First-principles data

With r2SCAN with spin-orbit coupling, self-consistent, we obtain for kagome FeSn a self-consistent r2SCAN magnetocrystalline anisotropy constant K of -0.62 MJ/m³ and a MAE per magnetic atom (r2SCAN, self-consistent) of -0.142 meV.